First-principles data

amorphous In-Ga-Zn-O (In:Ga:Zn = 2:1:3), O atom (neighbours Ga at 1.89 Å (which has 5 O), In at 2.07 Å (5 O), In at 2.13 Å (6 O)), defect-free quenched configuration #4, spectral broadening 1 eV, measured ZnO peak used as the energy calibration standard by LAK with a full core hole on r²SCAN geometries (remark: not checked against measurements; a learned potential made the glass) → oxygen K-edge photoabsorption cross section at peak 1 of 2 1.07 Mb, O K-edge XANES peak height (absolute cross section, 2nd of 2 peaks) 0.80 Mb
amorphous In-Ga oxide (In:Ga = 2:1), O atom (bonded to 3 In; 3.51 Å from the defect) at an O vacancy (charge +2; the missing O was bonded to 3 In; nearest metals In at 1.8 Å, In at 2.1 Å, In at 2.5 Å, In at 3.3 Å and Ga at 3.3 Å) by DFT-r2SCAN (remark: such values missed their lab check; a learned potential made the glass; includes a lasting rearrangement of the glass) → ¹⁷O quadrupole coupling constant (C_Q) 5.87 MHz, quadrupolar asymmetry parameter ηQ 0.36
indium phosphide (InP), sodium incorporated on the indium sublattice (NaIn), charge -1, spin 1/2, about C3v symmetry, nucleus: P with 3 In at 2.50 to 2.51 Å and 1 Na at 2.66 Å, 4.55 Å from the atom with the most spin, mean of 3 alike by DFT-HSE06 (remark: the isotropic part lacks core polarization) → ³¹P HFC Axx (principal value of smallest magnitude) 6.07 MHz, median-magnitude eigenvalue of A(³¹P) 6.37 MHz, ³¹P principal hyperfine coupling constant (largest in magnitude) 25.1 MHz
α-quartz SiO2 (P3221), Ag on Si's site, charge +1, spin 1, about C1 symmetry, nucleus: Ag with 4 O at 1.89 to 2.23 Å, part of the defect, 2.23 Å from the atom with the most spin by DFT-HSE06 (remark: a lower, rearranged state exists; may be spin-contaminated) → atomic spin population (Voronoi partitioning) 0.032 electrons, integrated s spin density inside the atomic PAW sphere -0.004 electrons, PAW-sphere p spin population of the atom -0.002 electrons, d-projected spin magnetization within the atom's PAW sphere 0.043 electrons